{"compound": "atomic H adsorbed on α-cristobalite SiO2(101) with 4.9 F per nm²", "system": "coverage of 0.61 nm⁻²", "method": "HSE06-D3//r2SCAN+rVV10", "remark": "not checked against measurements", "energy of adsorption, negative when adsorption is favorable [eV]": -0.04, "adsorption energy relative to ½ H₂ [eV]": 2.23}
{"compound": "CH₃Br adsorbed on the N/Ti-terminated TiN(100) surface", "method": "optB88-vdW//rev-vdW-DF2", "remark": "the same calculation in rev-vdW-DF2 missed its lab check", "Ead (negative = bound) [eV]": -0.56, "formation energy E_f with respect to gaseous CH₄, HBr and H₂ [eV]": 0.17}
{"compound": "MoO₂I₂ adsorbed on the Si-terminated (101̄1) surface of hexagonal MoSi₂", "method": "r2SCAN+rVV10//rev-vdW-DF2", "remark": "the same calculation in rev-vdW-DF2 missed its lab check", "Ead (negative = bound) [eV]": -4.06, "energy of formation from Mo(s), HI(g), H₂O(g) and H₂(g) [eV]": -4.47}
{"compound": "CH₃CH₂CH₃ on Al-terminated Al₃Ta(110)", "method": "r2SCAN+rVV10//rev-vdW-DF2", "remark": "the same calculation in rev-vdW-DF2 missed its lab check", "Ead (negative = bound) [eV]": -0.28, "energy of formation from CH₄(g) and H₂(g) [eV]": 1.22}